unsupported 5-cation-layer (111) slab cleaved from ferroelectric o-Hf0.5Zr0.5O2 (Pca21), polar axis c, Hf and Zr in alternate planes, in-plane lattice relaxed, with areas as cut, bare by r²SCAN+rVV10 (remark: not checked against measurements) => energy of the crystal that it was cut from relative to the bulk monoclinic (P21/c) phase 38.7 meV per cation, vacuum level at the polarization's positive face minus that at its negative face -2.10 eV
unsupported 4-cation-layer (001) slab cleaved from ferroelectric o-ZrO2 (Pca21), polar axis [001], clean surfaces, cell relaxed in plane, unrelaxed areas, surfaces named by the polarization before relaxation by HSE06 on r²SCAN+rVV10 geometries (remark: not checked against measurements) => energy of the crystal that it was cut from relative to the bulk monoclinic (P21/c) phase 62.7 meV per cation
slab model of the tetragonal HfO2 (112) surface (P42/nmc, free-standing, 8 cation layers), indexed with a = 3.6 Å, b = 3.6 Å, c = 5.2 Å, slab cell relaxed in plane, per-area values normalized to the as-cut area, no adsorbates by LDA on r²SCAN+rVV10 geometries (remark: not checked against measurements) => energy of the crystal that it was cut from relative to the bulk monoclinic (P21/c) phase 114.6 meV per cation